Within PET-OMat-S (machine-learned potential), a MgTe2Zn(11-20) slab (R3m) (4.4 Å thick) is found to have a surface formation energy of 0.22 J m⁻². Within PET-OMat-S (machine-learned potential), an Al2NiZnZr2(010) slab (C2/m) (7.6 Å thick) is found to have a surface formation energy of 1.71 J m⁻². a CdHgSTe(11-20) slab (R3m) (8.7 Å thick) was studied in PW91 (remark: doubtful: it includes the strain energy of another functional's geometry), where its surface formation energy equals 0.10 J m⁻². a Ge2NiPt(010) slab (P21/m) (7.3 Å thick) was studied in SevenNet-l3i5 (machine-learned potential), where its surface formation energy equals 0.97 J m⁻². an Ir2Si2Zn(0001) slab (P-3m1) (5.5 Å thick) was studied in PET-MAD-S 1.6 (machine-learned potential), where its surface formation energy equals 1.39 J m⁻². Within SevenNet-0 (machine-learned potential), a hcp silver(0001) slab (9.6 Å thick) is found to have a surface formation energy of 0.73 J m⁻². As measured, Ag (Fm-3m) has a mean surface energy of 1.12 J/m² (polycrystal). Within r2SCAN meta-GGA, an In2MoO6(001) slab (P42/mnm) (9.6 Å thick) is found to have a surface formation energy of 1.33 J m⁻². a PtTe(10-11) slab (R-3m) (10.1 Å thick) was studied in DFT (PBEsol), where its surface formation energy equals 0.90 J m⁻².